DFT results

WPdSi (space group #62), (001) biaxial strain, ε_∥ = +2%, ε_⊥ = 0 by DFT-PBE -> density of electronic states g(E) within roughly 0.4 eV on either side of the Fermi level 0.512 states/eV per atom, strain energy per atom 14.01 meV atom⁻¹, avg. in-plane stress (+ = tension) 7.232 GPa
CuAl5 (space group #167) by r²SCAN+rVV10 (remark: doubtful) -> density of electronic states g(E) within roughly 0.4 eV on either side of the Fermi level 0.418 states/eV per atom